Computed values

SOGGA predicts that Nb4Ni3 [P6/mmm] has an electronic DOS in a window of about ±0.2 eV centered on the Fermi energy of 1.021 states/eV per atom.

DFT (PBEsol) predicts that orthorhombic SiCoGe [Pnma] has an electronic DOS in a window of about ±0.4 eV centered on the Fermi energy of 0.588 states/eV per atom.

v2-sregTM predicts that tetragonal scandium titanium bismuth oxide ScTi2BiO6 [I4mm] has a net spin moment of 0.17 Bohr magnetons per atom.

DFT (PBEsol) gives tetragonal neptunium iridium silicide NpIr2Si2 [P4/nmm] (+2.25% uniaxial strain along [001], other dimensions held) (remark: not the ground state) a lowest zone-center optical phonon frequency (negative if imaginary) of 57.09 1/cm.

DFT (r2SCAN) gives tetragonal intermetallic BaPtCdGa2 [I-4m2] an atomic volume of 23.1 Å3/atom.

DFT (r2SCAN) gives RbKP6 [P4/nbm] (remark: doubtful) a hole effective mass (harmonic mean over directions) of 0.593 mₑ.

SevenNet-0 (machine-learned potential) predicts that rhombohedral iron telluride Fe2Te3 [R-3] has a formation enthalpy of -0.12 eV per atom.

WC gives hexagonal barium platinum nickel antimonide Ba2PtNiSb2 [P-6m2] an electronic DOS in a window of about ±0.2 eV centered on the Fermi energy of 0.961 states/eV per atom, a max. atomic spin moment ms of 0.000 μB and a DOS spin polarization near EF of -10.19 %.

DFT (r2SCAN) gives Ta6VFe [Fmmm] an atomic volume of 16.5 Å3/atom.

DFT (PBEsol) gives LiLuNiPb [F-43m] an elastic tensor component C44 of 66.44 GPa, a Poisson's ratio (Voigt–Reuss–Hill average) of 0.232, a polycrystalline longitudinal sound velocity of 3.828 km s⁻¹, a transverse acoustic velocity vT in polycrystalline form of 2.261 km s⁻¹ and a θD from the mean sound velocity of 290.6 K.

rVV10 gives triclinic C18H16N2O4 [P-1] (at 3 GPa) a lowest zone-center optical phonon frequency (negative if imaginary) of 75.38 1/cm.

hybrid DFT (HSE06) predicts that rhombohedral CsICl6 [R-3] (-4.5% biaxial strain in the (0001) plane) (remark: doubtful: two programs disagree under PBEsol) has a reflectance (589 nm) of 14.28 %.

SOGGA gives hexagonal lithium zirconium carbide LiZr3C2 [P63/mmc] (on the lattice of MgZr3C2) an electronic DOS in a window of about ±0.4 eV centered on the Fermi energy of 0.576 states/eV per atom.

PBEsol+SOC gives tetragonal intermetallic Cr5Ir [P4/mmm] (remark: doubtful) a net spin moment of 0.40 Bohr magnetons per atom.

DFT (r2SCAN) predicts that tetragonal lead zinc sulfide PbZnS2 [I-42d] has a hole effective mass (harmonic mean over directions) of 0.863 mₑ.

hybrid DFT (HSE06) predicts that Li2HgGeS3Se [Cm] has a calculated energy gap of 2.51 eV.